MgScPtSi(10-10) surface (P63mc), 11.2 Å film | PW91 | workfunction 3.30 eV
chalcopyrite AgGaSe2(110) surface, 4.3 Å film | PET-MAD-S 1.6 (machine-learned potential) | specific surface energy 0.31 J m-2
Ca4PBiO (I4mm), neutral native P interstitial (P_i), 35-atom cell | vdW-DF-cx (remark: doubtful: the moment doesn't fit the electron count, so bands are partly filled on this k-mesh) | total spin magnetic moment of the cell 0.795 μ_B | largest on-site spin moment 0.161 μ_B
SrRuO3 (Cmcm), neutral vacancy on the O sublattice (V_O) (4-fold site), 30-atom cell | LDA | density of states within about 0.4 eV of the Fermi energy 0.635 states/eV per atom
rock salt ZrN | r²SCAN | ΔEf -1.94 eV per atom [observed: formation enthalpy -368.2 kJ/mol (cubic, 298 K)]
AcH2(111) surface (Fm-3m), 16.9 Å film | r2SCAN+rVV10 | density of states within about 0.2 eV of the Fermi energy 0.229 states/eV per atom
NbMoAl6 (P4/mmm), Si substituting for Al (next to 8 Al and 4 Mo), 1 in 24 | r²SCAN | density of states within about 0.4 eV of the Fermi energy 0.335 states/eV per atom
Au2AgSn(11-20) surface (P-6m2), 6.2 Å film | LDA | workfunction 4.75 eV
HfSiC2(11-20) surface (R3m), 9.9 Å film | HSE06@PBE | electron affinity 2.63 eV
NiAs-type PtSn (P63/mmc), (10-10) surface, 7.1 Å film | r²SCAN | calculated energy band gap 0.00 eV [observed: bulk PtSn (B8_1, P63/mmc): band gap 0 eV (a metal, no gap)]
MoSeTe (Cm), sheet, 1 layer | PET-OMat-S+D3(BJ) (machine-learned potential) | ΔEf -0.34 eV per atom
cubic ZrOS(001) surface, 11.3 Å film | SevenNet-0+D3(BJ) (machine-learned potential) | specific surface energy 1.66 J m-2
CaBe2Ge2 (Cmme), Ni replacing Be (Ni_Be) (4-fold site), 1 in 12 | GGA-PBE | energy of substitution -0.47 eV
Mn3MgC (Pm-3m) | GGA-PBEsol | density of states within about 0.4 eV of the Fermi energy 0.912 states/eV per atom | spin polarization near EF -25.44 % | elastic stiffness c11 230.9 GPa | elastic stiffness c44 60.45 GPa | largest on-site spin moment 1.845 μ_B
Si9Ge3N16 (P1), neutral N vacancy (site 8 of 16), 28-atom cell, from the pure elements | MACE-MPA-0 (machine-learned potential) | defect formation energy 4.58 eV
TiMg (Pm-3m), (110) surface, 9.4 Å film | PW91 (remark: doubtful: it includes the strain energy of another functional's geometry) | specific surface energy 0.94 J m-2